[vdW-DF2] S(ads) on bare W(110), atomic adsorption, adsorbate surface density 0.88 × 10¹⁸ m⁻²: min. d(S–W), adsorbate S to surface W = 2.46 Å